DFT results

crystal	method	remark	thermodynamic threshold (T = 0 K) [eV]
the gas-phase dissociative electron attachment e⁻ + NbO(OMe)2 → Nb(OMe)2⁻ + O	CCSD(T)//ωB97X-D3(BJ)	not checked against measurements; some of this molecule's thresholds have a large triples correction	6.76
electron-attachment-induced fragmentation of vapor-phase CHF2Br into CF2Br⁻ and neutral H	ωB97M-V//ωB97X-D3(BJ)	not checked against measurements	1.94
electron-impact ion-pair formation from gas-phase Cu(OAc) giving Cu⁺ + OAc⁻	B2GP-PLYP-D3(BJ)//ωB97X-D3(BJ)	not checked against measurements	8.08
gas-phase dissociative electron attachment e⁻ + AlMe2(OH) → AlMe2 + OH⁻	PBE0-D3(BJ)//ωB97X-D3(BJ)	not checked against measurements	3.79
process ScOCl(g) + e⁻ → ScO(g) + Cl⁺(g) + 2e⁻	PBE0-D3(BJ)//ωB97X-D3(BJ)	not checked against measurements	17.68
gas-phase dissociative ionization e⁻ + Hf(EtCp)(NMe2)3 → Hf(NMe2)3 + EtCp⁺ + 2 e⁻	B2GP-PLYP-D3(BJ)//ωB97X-D3(BJ)	not checked against measurements; a ground state's spin is unsure	12.32
gas-phase dissociative ionization e⁻ + FeCp → Fe⁺ + Cp + 2 e⁻	r2SCAN-D4//ωB97X-D3(BJ)	not checked against measurements; a ground state's spin is unsure	10.64
the gas-phase ion-pair formation e⁻ + ReO2Br → ReO2⁺ + Br⁻ + e⁻	B2GP-PLYP-D3(BJ)//ωB97X-D3(BJ)	not checked against measurements; a ground state's spin is unsure	10.11
gas-phase dissociative ionization e⁻ + AlH2(NEtMe) → AlH2 + NEtMe⁺ (rearranged) + 2 e⁻	PBE0-D3(BJ)//ωB97X-D3(BJ)	not checked against measurements	9.08
electron-attachment-induced fragmentation of vapor-phase SiHCl2I into SiHClI⁻ and neutral Cl	r2SCAN-D4//ωB97X-D3(BJ)	not checked against measurements	2.08
the gas-phase dissociative electron attachment e⁻ + CuH2 → CuH + H⁻	ωB97M-V//ωB97X-D3(BJ)	not checked against measurements	0.55
electron-attachment-induced fragmentation of vapor-phase SnBrI into SnBr⁻ and neutral I	CCSD(T)//ωB97X-D3(BJ)	not checked against measurements	1.18